Task: estimate the PBEsol+DMFT result for Mn on the Cu site (MnCu) in Al4 Cu1 Mo1 (P4/mmm, No. 123) (1 out of 4).
Answer: largest lasting moment of a d shell in the paramagnet 2.789 μB and largest instantaneous moment of a d shell 3.046 μB

Q: What does PBEsol+DMFT give for Nb1 S2 Se2 Sn1 (C2/m, No. 12)?
A: The largest lasting moment of a d shell in the paramagnet is 0.231 μB, the largest instantaneous moment of a d shell is 1.681 μB and the mass enhancement of the quasiparticles is 1.133.